Crystal	Symmetry	System	Method	Remark	Result
reaction Ru(Me-amd)(CO)* → Ru(Me-amd)* + CO* on Ru(0001)	-	Me-amd: N,N'-dimethylacetamidinate	harmonic transition-state theory on r2SCAN+rVV10//rev-vdW-DF2	the same calculation in rev-vdW-DF2 missed its lab check on barriers; close to its periodic image, so may depend on the cell's size	base-10 logarithm of the forward reaction rate constant in s⁻¹ at 200 °C 10.0; base-10 logarithm of the forward reaction rate constant in s⁻¹ at 300 °C 10.5; base-10 logarithm of the forward reaction rate constant in s⁻¹ at 400 °C 10.8; log10 k<sub>b</sub> (s⁻¹ per site, unit coverages) at 300 °C 12.4
[Au(H<sub>2</sub>O)<sub>4</sub>]³⁺ + C<sub>2</sub>H<sub>3</sub>N<sub>3</sub> ⇌ [Au(C<sub>2</sub>H<sub>3</sub>N<sub>3</sub>)(H<sub>2</sub>O)<sub>3</sub>]³⁺ + H<sub>2</sub>O in water	-	ligand, in any protonation state: 1,2,4-triazole	ωB97M-V/SMD//B3LYP-D4 with 12 explicit outer waters plus a DLPNO-CCSD(T) correction found without them	the same calculation in ωB97M-V/SMD missed its lab check; the method's mean absolute error on like measurements is 2.3 log units	log10 of the stability constant at 25 °C 10.3
corundum (Al<sub>2</sub>O<sub>3</sub>)	-	defect pair of an oxygen monovacancy and aluminum-site magnesium, charge 0, spin 1/2, about C1 symmetry, nucleus: Al with 5 O at 1.79 to 1.98 Å, 3.72 Å from the atom with the most spin	PBEsol on HSE06 geometries	the isotropic part lacks core polarization	isotropic component of the aluminum-27 hyperfine interaction 44.2 MHz; axial hyperfine coupling constant b of ²⁷Al with A∥ = a + 2b 6.12 MHz
the reaction TaCp(CO)3* → TaCp(CO)2* + CO* on Si-terminated TaSi2(10-12)	-	-	harmonic transition-state theory on r2SCAN+rVV10//rev-vdW-DF2	the same calculation in rev-vdW-DF2 missed its lab check on barriers; the surface itself rearranges; the barrier may be far too high, as the path may not begin at the reactant's lowest pose; an earlier saddle may be higher	base-10 logarithm of the forward reaction rate constant in s⁻¹ at 200 °C 3.9; base-10 logarithm of the forward reaction rate constant in s⁻¹ at 300 °C 5.6; base-10 logarithm of the forward reaction rate constant in s⁻¹ at 400 °C 6.8; log10 k<sub>b</sub> (s⁻¹ per site, unit coverages) at 300 °C -0.1
pair of neutral K and Ba atoms in vacuum	-	ΔE = E<sub>pair</sub> − ΣE_atom, lowest electronic state identified	scalar-relativistic r2SCAN	not checked against measurements	E<sub>int</sub> at R = 0.25 Å 10777.5 eV; E<sub>int</sub> at R = 0.3 Å 6979.0 eV; E<sub>int</sub> at R = 0.35 Å 4710.6 eV; E<sub>int</sub> at R = 0.4 Å 3318.0 eV; E<sub>int</sub> at R = 0.45 Å 2422.2 eV; E<sub>int</sub> at R = 0.5 Å 1808.1 eV
Si	-	defect pair of iron at an interstitial site and substitutional gallium, charge 0, spin 3/2, about C3v symmetry, nucleus: Si with 4 Si at 2.35 to 2.36 Å, 4.58 Å from the atom with the most spin, mean of 3 alike	DD-PBE0 on HSE06 geometries	-	spin density integrated over the atom's Voronoi cell 0.005 electrons
LuRhIn	Pnma	r2SCAN structure, axes b < a < c	r2SCAN meta-GGA	-	⟨v<sub>F</sub>⟩ 5.46 ×10⁵ m/s
the gas-phase dissociative electron attachment e⁻ + GeMe3(dmae) → GeMe3⁻ + dmae	-	dmae: 2-dimethylaminoethoxo	B2GP-PLYP-D3(BJ)//ωB97X-D3(BJ)	not checked against measurements	thermochemical threshold E<sub>th</sub>(0 K) 2.98 eV